surface reaction CH3CH2OH(ads) → CH3CH2O(ads) + H(ads) on Ir(111) precovered with 1.9 ethylcyclopentadienyl groups per nm², simulation cell of 1.61 nm² in the surface plane by harmonic transition-state theory on r2SCAN+rVV10//rev-vdW-DF2 (remark: the same calculation in rev-vdW-DF2 missed its lab check on clean surfaces' barriers; any barrier to entering the layer is left out) -> log10 of the reactive sticking coefficient at 300 °C, neglecting site blocking by the layer -2.4
the reaction CH3CH2OH* → CH2CH2OH* + H* on Ru(0001) precovered with 0.6 cymene per nm², 1.59 nm² cell, cymene: p-cymene by harmonic transition-state theory on r2SCAN+rVV10//rev-vdW-DF2 (remark: the same calculation in rev-vdW-DF2 missed its lab check on clean surfaces' barriers; any barrier to entering the layer is left out) -> log10 of the reactive sticking coefficient at 300 °C, neglecting site blocking by the layer -1.5
decomposition of surface-bound MoO2I2 to surface-bound MoOI2 and O on Mo(110) with 10.7 coadsorbed NH per nm², simulation cell of 1.12 nm² in the surface plane by harmonic transition-state theory on RPBE//rev-vdW-DF2 (remark: the saddle has no imaginary mode on a rigid slab; the layer rearranges into a higher form than its reference, and a lower one may exist; may be too fast, as any rise to the separated fragments isn't counted) -> log10 of the reactive sticking coefficient at 300 °C, neglecting site blocking by the layer -4.1
RhF6* → RhF5* + F* on Rh(111) already carrying 11.9 × 10¹⁴ Al adatoms/cm², simulation cell of 1.01 nm² in the surface plane by harmonic transition-state theory on RPBE//rev-vdW-DF2 (remark: the search may have missed a lower arrangement of the layer; may be too fast, as any rise to the separated fragments isn't counted; further bonds break past the saddle) -> log₁₀ of the surface reaction probability per collision from the gas phase at 300 °C 0.0